We ran r²SCAN on a (110)-oriented surface of orthorhombic TiVGe$_2$Si$_2$ (space group F222) (8.4 Å film) (remark: doubtful: it includes the strain energy of another functional's geometry) and found that its surface energy is 2.05 J/m2. We ran r²SCAN on a (10$\bar{1}$0)-oriented surface of rhombohedral cadmium magnesium oxide (CdMgO$_2$) (space group R$\bar{3}$m) (3.6 Å film) and found that its surface energy is 1.57 J/m2. We ran PET-OMAD-S (machine-learned potential) on the (11-20) surface of LiBC (space group P63/mmc) (8.2 Å film) and found that its surface energy is 2.97 J/m2. When a (100)-oriented surface of monoclinic scandium indium nitride (Sc$_4$InN$_5$) (space group C2/m) (18.4 Å film) is calculated with GGA-PBEsol, the surface energy is 3.32 J/m2. We ran r²SCAN on the (010) surface of TiGeSi (space group Fdd2) (10.8 Å film) and found that its surface energy is 1.85 J/m2. We ran DFT-LDA on a (100)-oriented surface of orthorhombic Ga$_3$Al$_2$AsSb$_4$ (space group Imm2) (8.6 Å film) (remark: doubtful: it includes the strain energy of another functional's geometry) and found that its surface energy is 0.67 J/m2. We ran rev-vdW-DF2 on a (001)-oriented surface of rock-salt InN (9.3 Å film) (remark: doubtful: it includes the strain energy of another functional's geometry) and found that its surface energy is 0.94 J/m2. We ran GGA-PBE on a (110)-oriented surface of tetragonal yttrium scandium nitride (YScN$_2$) (space group P4/mmm) (9.5 Å film) and found that its surface energy is 0.90 J/m2. When a (001)-oriented surface of tetragonal hafnium tantalum carbide (HfTa$_2$C$_3$) (space group I4/mmm) (13.5 Å film) is calculated with rev-vdW-DF2 (remark: doubtful: it includes the strain energy of another functional's geometry), the surface energy is 1.97 J/m2. When a (110)-oriented surface of monoclinic Ru$_2$Cu$_3$Al$_5$ intermetallic (space group C2/m) (15.9 Å film) is calculated with GGA-PBEsol, the surface energy is 1.94 J/m2. We ran AM05 on a (111)-oriented surface of 3C-Ag (9.6 Å film) (remark: doubtful: it includes the strain energy of another functional's geometry) and found that its surface energy is 0.87 J/m2. As measured, Ag (Fm-3m) has a mean surface energy of 1.13 J/m² (solid-vapor interface). When a (11$\bar{2}$0)-oriented surface of trigonal Al$_2$PAs (space group P3m1) (7.9 Å film) is calculated with PET-MAD-S 1.6 (machine-learned potential), the surface energy is 0.81 J/m2. When a (11$\bar{2}$0)-oriented surface of rhombohedral B$_2$NP (space group R3m) (8.7 Å film) is calculated with LAK (remark: doubtful: it includes the strain energy of another functional's geometry), the surface energy is 0.42 J/m2. We ran DFT-LDA on a (10$\bar{1}$0)-oriented surface of alpha-NaS (17.7 Å film) (remark: doubtful: it includes the strain energy of another functional's geometry) and found that its surface energy is 0.49 J/m2. We ran revPBE on a (11$\bar{2}$0)-oriented surface of rhombohedral lithium tantalum niobium oxide (Li$_2$TaNbO$_6$) (space group R$\bar{3}$) (5.2 Å film) (remark: doubtful: it includes the strain energy of another functional's geometry) and found that its surface energy is 0.60 J/m2. We ran PBE+D3(BJ) on a (11$\bar{2}$0)-oriented surface of hexagonal CaCdAsBr (space group P$\bar{6}$m2) (7.2 Å film) and found that its surface energy is 0.24 J/m2. When a (11$\bar{2}$0)-oriented surface of trigonal copper zinc sulfide (CuZnS$_2$) (space group P3m1) (3.7 Å film) is calculated with PET-OMat-S (machine-learned potential), the surface energy is 0.34 J/m2. We ran GGA-PBE on the (100) surface of beta-AlGaO3 (space group C2/m) (17.7 Å film) and found that its surface energy is 0.64 J/m2. When a (11$\bar{2}$0)-oriented surface of rhombohedral Ga$_2$NAs (space group R3m) (3.6 Å film) is calculated with PET-OMAD-S (machine-learned potential), the surface energy is 0.27 J/m2. When a (110)-oriented surface of half-Heusler TiPtGe (space group F$\bar{4}$3m) (6.3 Å film) is calculated with PET-OMAD-S (machine-learned potential), the surface energy is 2.00 J/m2. We ran PET-MAD-S 1.6 (machine-learned potential) on a (100)-oriented surface of tetragonal In$_5$AsSb$_4$ (space group I$\bar{4}$m2) (9.3 Å film) and found that its surface energy is 0.47 J/m2. When the (10-10) surface of Ti2CN (space group P-3m1) (7.8 Å film) is calculated with GGA-PBE, the surface energy is 2.36 J/m2. When the (11-20) surface of MgCd2ZnS4 (space group P3m1) (10.0 Å film) is calculated with PW91 (remark: doubtful: it includes the strain energy of another functional's geometry), the surface energy is 0.39 J/m2. When a (100)-oriented surface of tetragonal GeSc$_2$Te$_4$ (space group I$\bar{4}$m2) (8.9 Å film) is calculated with PET-OMAD-S (machine-learned potential), the surface energy is 0.34 J/m2.